Within r2SCAN, Na2Cu2S3 (C2/m) is found to have a CIE L* of 46, a CIELAB a* of 5, a b* value of 5 and a C* (CIELAB color) of 7.
Within r2SCAN, orthorhombic Sr₃AuZn (Pmmn, orthorhombic) is found to have a CIE L* of 83, a CIELAB a* of 0.00, a b* value of 18 and a C* (CIELAB color) of 18.